First-principles data

crystal, system, theory, remark, "removal energy (at the easiest site found, with any ligands taken from the surface) [eV]"
"(2×1)-reconstructed Si(100) with OH/H-capped dimers (one of each per dimer, every OH on the same side of the row) after OH→F exchange of 2.5 per nm²", "removal of one surface atom as SiF(g), 1.18 nm² cell", rev-vdW-DF2//r2SCAN+rVV10, not checked against measurements; an upper bound, 5.64
"initially bare Al(110), after adsorbing 17.8 F per nm²", "removal of one surface atom as AlF(g), 0.90 nm² cell", r2SCAN+rVV10, "not checked against measurements; a rebuilt layer, which a real surface needn't reach; an upper bound", 4.12
initially clean Cu(111) after adsorption of 9.1 Cl atoms per nm², "removal of one surface atom as CuCl(g), 0.66 nm² cell", RPBE//r2SCAN+rVV10, not checked against measurements; an upper bound, 0.59
"hydroxylated monoclinic HfO2(001), with 7.6 bridging OH per nm², after adsorbing 1.9 HF per nm²", "removal of one surface atom as H2O(g), 1.05 nm² cell", r2SCAN+rVV10, not checked against measurements; an upper bound, 1.44
α-Al₂O₃(0001) (initially bare) at a coverage of 5.1 HF/nm², "removal of one surface atom as AlF3(g), 1.37 nm² cell", rev-vdW-DF2//r2SCAN+rVV10, "not checked against measurements; a rebuilt layer, which a real surface needn't reach; an upper bound", 5.15
initially bare InP(110) surface at HCl coverage of 6.1 nm⁻², "removal of one surface atom as PCl3(g), 1.47 nm² cell", HSE06//r2SCAN+rVV10, "not checked against measurements; a rebuilt layer, which a real surface needn't reach; an upper bound", 3.83
"H/Ge(100), coverage 3.1 H nm⁻², adsorbed on the clean p(2×2) buckled-dimer reconstruction", "removal of one surface atom as GeH2(g), 1.28 nm² cell", RPBE//r2SCAN+rVV10, not checked against measurements; an upper bound, 3.60
"fully dehydroxylated, siloxane-bridged α-quartz SiO₂(0001) following uptake of 3.5 HBr/nm² on the clean surface", "removal of one surface atom as H2O(g), 1.44 nm² cell", RPBE//r2SCAN+rVV10, "not checked against measurements; a rebuilt layer, which a real surface needn't reach; an upper bound", 0.76
"initially bare Si0.5Ge0.5(100), with buckled dimers (p(2×2)), after adsorbing 3.3 F per nm²", "removal of one surface atom as SiF(g), 1.23 nm² cell", r2SCAN+rVV10, not checked against measurements; an upper bound; one random arrangement of the alloy, 4.83